DFT results

MgO [Fm-3m], Na on Mg's site next to a vacancy of Mg by DFT-HSE06 => total magnetic moment in charge state +1 4 Bohr magnetons, total magnetic moment in charge state 0 3 Bohr magnetons, total magnetic moment in charge state -1 2 Bohr magnetons, total magnetic moment in charge state -2 1 Bohr magnetons, total magnetic moment in charge state -3 0 Bohr magnetons